DFT-r2SCAN gives Sr2CoCuP2 [No. 187] a cell volume per atom of 20.3 Å^3/atom. DFT-r2SCAN predicts that BaGeAs2 [I-42d] has a cell volume per atom of 28.5 Å^3/atom. DFT-HSE06 predicts that ordered Ba0.5Sr0.5CdCr2O8 [No. 115] has a cell volume per atom of 14.9 Å^3/atom. DFT-PBEsol gives Ta5MoCo4 [No. 123] a cell volume per atom of 14.3 Å^3/atom.